DFT results

| compound | symmetry | functional | result |
|---|---|---|---|
| AgSnSbTe3 | P21/m | r²SCAN+rVV10 shifted to the HSE06 gap | static refractive index n(0) 5.27; clamped-ion dielectric permittivity ε(∞) 27.7; refractive index at 589 nm 4.06; long-wavelength refractive-index anisotropy 1.259; Δn at 589 nm 1.385; optical absorption edge at 1 μm⁻¹ (direct transitions only) 0.93 eV |
| Hf$_3$Se$_4$ | C2/m | r2SCAN meta-GGA | resistivity–mean free path product along the worst axis 71.7 ×10⁻¹⁶ Ω m² |
| Fe$_3$Pd$_6$Cu$_2$ | C2/m | r2SCAN meta-GGA | PDOS(E$_F$) of iron 3d orbitals per eV per atom of Fe 0.80; PDOS(E$_F$) of palladium 4d orbitals per eV per atom of Pd 0.28; PDOS(E$_F$) of copper 3d orbitals per eV per atom of Cu 0.13 |
| La$_6$TeSe$_3$S$_2$ | C2/m | r²SCAN+rVV10 | wavelength of the dip in reflectivity 400 nm; reflectivity at the bottom of the spectral dip 11 % |
| CeB$_2$O$_4$Br | P$\bar{1}$ | r²SCAN+U | V/N 14 Å3/atom |
| Mg$_2$CuZn$_3$ | P6$_3$/mmc | r2SCAN meta-GGA | number of 3d electrons per copper atom in filled states 9.8; occupied Cu 3d band centre relative to E$_F$ -3.44 eV; number of 3d electrons per zinc atom in filled states 10; occupied Zn 3d band centre relative to E$_F$ -7.88 eV |
| RbNiUS$_4$ | P2$_1$/m | r2SCAN meta-GGA | electronic density of states N(E$_F$) with SO coupling 0.26 per eV per atom |
| Ac2SiCl2 | P-3m1 | r²SCAN+rVV10 | V/N 31 Å3/atom |
| Sr$_2$Rh$_4$InAs$_3$ | P$\bar{4}$m2 | r2SCAN meta-GGA | mean Bader atomic volume of strontium 17.4 Å3; mean Bader atomic volume of rhodium 20.2 Å3; mean Bader atomic volume of indium 18.1 Å3; mean Bader atomic volume of arsenic 19.7 Å3 |
| C$_4$H$_2$KN$_5$O$_6$ | P2$_1$/c | r²SCAN+rVV10 | elastic constant C$_{44}$ 9.3 GPa; elastic constant C$_{55}$ 14.2 GPa; elastic constant C$_{66}$ 5.7 GPa; elastic constant C$_{15}$ 3.7 GPa; elastic constant C$_{25}$ -1.2 GPa; elastic constant C$_{35}$ -0.6 GPa |
| Li$_6$UTi$_2$N$_6$ | P$\bar{3}$1m | r2SCAN meta-GGA | unsigned on-site spin magnetic moment (U, w/ SOC) 0.76 μB; unsigned on-site spin magnetic moment (Ti, w/ SOC) 0.35 μB |
| Mg5Ni2Ga12 | Cmmm | r2SCAN meta-GGA | NN Ni–Ga separation 2.47 Å; Ga–Ga nearest-neighbor distance 2.52 Å; NN Mg–Ga separation 2.75 Å |
| Sc3AuO | P4/mbm | r2SCAN meta-GGA | electronic density of states N(E$_F$) with SO coupling 0.46 per eV per atom |
| monoclinic C6H10EuN3O11P2 | C2/c, no. 15 | r²SCAN+rVV10 | hull distance 301 meV/atom; cohesive energy (E$_{coh}$) 4.78 eV atom⁻¹; theoretical density 2.48 g/cm³ |
| Sm$_3$(BO$_3$)S$_3$ | P$\bar{1}$ | r²SCAN shifted to the HSE06 gap | 589 nm refractive index for polarization 14° off the c-axis 2.37; index of refraction at 589 nm along a principal axis tilted 17° from a 2.42; index of refraction at 589 nm along a principal axis tilted 12° from b 2.45 |
| rhombohedral Ca2Pt6ZnB | No. 166 | r2SCAN meta-GGA | absorption cross section per particle volume (C$_{abs}$/V) for a small sphere immersed in water, 400 to 700 nm 15 μm²/μm³; absorption cross section per particle volume (C$_{abs}$/V) for a small sphere immersed in water, 700 to 1350 nm 4.6 μm²/μm³ |
| CaYAuTe$_2$Se | Cmcm | r²SCAN+SOC | spin splitting ΔE$_{VB}$ 0.00 meV; valence-band spin-splitting constant 0.00 eV Å; CB spin splitting 0.00 meV; spin-splitting strength α in the conduction band 0.00 eV Å |
| C$_{18}$H$_{17}$NO$_4$ | P2$_1$ | r²SCAN+rVV10 | number of 2p electrons per carbon atom in filled states 2.7; centroid of the occupied C 2p PDOS (E$_{VBM}$ = 0) -4.94 eV; number of 1s electrons per hydrogen atom in filled states 0.7; centroid of the occupied H 1s PDOS (E$_{VBM}$ = 0) -5.53 eV; number of 2p electrons per oxygen atom in filled states 4.4; centroid of the occupied O 2p PDOS (E$_{VBM}$ = 0) -4.24 eV |
| VCo$_2$Ga$_3$ | P4/mmm | r2SCAN meta-GGA | net magnetization 0.0 μB/atom |
| Ba$_2$MgPd$_4$Ge$_3$ | P$\bar{4}$m2 | r2SCAN meta-GGA | resistivity–mean free path product along the worst axis 26.8 ×10⁻¹⁶ Ω m² |
| Ca$_3$Zn$_4$Ga$_4$ | Immm | r2SCAN meta-GGA | elastic constant C$_{11}$ 49.6 GPa; elastic constant C$_{12}$ 35.7 GPa; elastic constant C$_{13}$ 51.4 GPa; elastic constant C$_{22}$ 126 GPa; elastic constant C$_{23}$ 31.3 GPa; elastic constant C$_{33}$ 115 GPa |
| Zn$_5$In$_2$S$_8$ | I$\bar{4}$m2 | r²SCAN shifted to the HSE06 gap | refractive index at 589 nm (E ⊥ c) 2.46; refractive index n in the crystallographic c direction at λ = 589 nm 2.44 |
| K$_2$Co$_3$S$_4$ | Fmmm | r2SCAN meta-GGA | number of 3p electrons per potassium atom in filled states 6.0; centroid of the occupied K 3p PDOS (E$_{VBM}$ = 0) -14.17 eV; number of 3d electrons per cobalt atom in filled states 7.7; centroid of the occupied Co 3d PDOS (E$_{VBM}$ = 0) -1.42 eV; number of 3p electrons per sulfur atom in filled states 4.7; centroid of the occupied S 3p PDOS (E$_{VBM}$ = 0) -3.69 eV |
| SrCuNiF$_6$ | C2 | r²SCAN+U | net magnetization 0.3 μB/atom |